1. GaSb/InAs0.4375Sb0.5625 on GaSb(001): HSE06 with spin–orbit coupling (remark: a layer has next to no gap) E_c(InAs₀.₄₃₇₅Sb₀.₅₆₂₅) - E_c(GaSb) -0.612 eV, E_v(GaSb) - E_v(InAs₀.₄₃₇₅Sb₀.₅₆₂₅) 0.0400 eV, calculated E_g(GaSb) 0.589 eV, calculated E_g(InAs₀.₄₃₇₅Sb₀.₅₆₂₅) 0.0167 eV